DFT results

According to r2SCAN, the Zr4CN3 (110) surface in No. 123 (d_slab = 11.5 Å) has a density of states within about 0.2 eV of the Fermi level of 0.349 states/eV per atom.
According to optPBE-vdW, neutral O_i in Sr4RuFe3O12 in No. 123 (40-atom simulation cell, with respect to the elemental phases) (remark: doubtful: it includes the strain energy of another functional's geometry) has a formation energy of 3.1 eV.